Calculated properties

Formula, Symmetry, System, Method, Remark, Result
Cl_i in a-In-Ga-Zn-O (In:Ga:Zn = 1:3:6), -, "at a site hosting a chloride anion at q = -1, Cl coordinated to two Zn (2.36 Å, 2.51 Å), EF = EC, ½Cl₂ reference", DFT-HSE06, a learned potential made the glass; not checked against measurements; one site in one model, formation energy (charge -1) -1.47 eV
Nb at the Mo(110)/Ru(0001) coincidence interface, -, "occupying the Mo lattice site 1.2 Å from the boundary plane, 1.05 nm² of interface per impurity atom, 15:16 surface cell coincidence, in-plane misorientation 24.7°, Ru slab strained by 3% and 0.9%", DFT-r2SCAN, "not checked against measurements; an idealized interface, with no sites tried inside the Ru", segregation energy from a substitutional site in bulk Mo (negative if bound) -0.08 eV
gaseous CrOBr3⁻, -, "triplet, anion of: tribromooxochromium", PBE0-D3(BJ)//ωB97X-D3(BJ), "the singlet is spin-contaminated, so the true gap is probably about twice this", electronic energy of the singlet relative to the triplet 0.45 eV
gas-phase reaction AlH2(iPr-amd) → AlH2 + iPr-amd, -, "iPr-amd: N,N'-diisopropylacetamidinate", CCSD(T)//PBE0-D3(BJ), not checked against measurements, reaction enthalpy at 298 K 508.7 kJ/mol
SiC, P63mc, "In on Si's site at the C core of the basal 90° Shockley partial, 4H polytype, Burgers vector 1/3⟨1-100⟩, line along ⟨11-20⟩, glide plane (0001), core structure: glide set, with the double-period reconstruction, one defect per 12.3 Å of line", DFT-r2SCAN, this method missed its lab check in Si, "binding energy to the dislocation (positive if they attract, Fermi level 0.48 eV above the valence band) 1.17 eV; binding energy to the dislocation (positive if they attract, Fermi level 2.4 eV above the valence band) 1.17 eV"
"tin-doped HfO₂, antipolar orthorhombic phase (Pbca), dopant concentration 3.12% of cation sites", -, "cell and ions relaxed to zero stress, single Hf₃₁SnO₆₄ SQS cell", r2SCAN+rVV10, not checked against measurements, energy relative to the polar Pca21 phase -19.1 meV per formula unit
the gas-phase oxidative addition Ir(acac)(CO)2 + CH3CH2I → Ir(C2H5)(acac)I(CO)2, -, acac: acetylacetonate, ωB97M-V//ωB97X-D3(BJ), this method missed its lab check on transition metals' reaction enthalpies; the path may end in a higher isomer of the product, reaction enthalpy at 298 K -75.2 kJ/mol; Gibbs energy of reaction at 100 °C and 1 bar -5.8 kJ/mol; Gibbs energy of reaction at 200 °C and 1 bar 13.8 kJ/mol; Gibbs energy of reaction at 300 °C and 1 bar 33.3 kJ/mol; Gibbs energy of reaction at 400 °C and 1 bar 52.7 kJ/mol
rutile TiO2 with 1 Zr for Ti in 8 formula units, -, "(101) film clamped to the lattice of RuO2, space group P-1, the ideal rutile cell's axes, single domain at 0 K and fixed strain", DFT-PBEsol, the same calculation in r2SCAN+rVV10 missed its lab check; functionals disagree on whether it's polar; for one orientation of the dopants; undoped rutile TiO2 comes out much too soft, permittivity between fields of ±1 MV/cm (normal to the film) 316; polarization induced by 1 MV/cm (normal to the film) 27.87 μC/cm²; energy density stored at 1 MV/cm (normal to the film) 8.45 J/cm³
phosphosilicate glass with one P to eight Si (modelled as Si32P4O74), -, "reaction P-O + HCl → P-Cl + H-O of one molecule with one P-O bond, at one 1.56 Å bond picked as typical, with the attacked P bonded to 4 O, and the leaving O to 1 P and 1 Si at an angle of 144° to the bond", r2SCAN on r2SCAN+rVV10 geometries, the same calculation in r2SCAN+rVV10 missed its lab check on reaction energies; the glass is a bond-switching model, "reaction energy (from the free gas and the empty glass, negative if favourable) 0.82 eV"
otherwise H-covered Si0.25Ge0.75(001)-2×1, -, "gain peak (mostly the symmetric Ge-H stretch of GeH3 bonded to Si) in the infrared difference spectrum (after less before, reacting groups only, field normal to the surface, 20 cm-1 line width) of the step Ge2H6(g) → GeH3* + GeH3* (at the two atoms of one dimer (bare Si and bare Si)), 2.5 nm² cell", r2SCAN+rVV10, "not checked against measurements; this method's intensities are noisy on Si and Ge, and weak ones by twofold or more; the product may have lower forms", "infrared intensity gained (per cell, as that of one line of the same height) 60 km/mol"
amorphous InGaZnO4 (cooled at 270 K/ps), -, "Zn atom (bonded to 4 O at 1.91 to 2.03 Å), defect-free, quenched sample 6", HSE06 on r2SCAN geometries, such values missed their lab check; a learned potential made the glass, quadrupole coupling C_Q of ⁶⁷Zn 14.0 MHz
elementary step SiFI₂* + * → SiFI* + I* on tetragonal WSi₂(112) with Si termination, -, -, r2SCAN+rVV10//rev-vdW-DF2, the same calculation in rev-vdW-DF2 missed its lab check; the surface itself rearranges, activation barrier from the adsorbed reactant 0.02 eV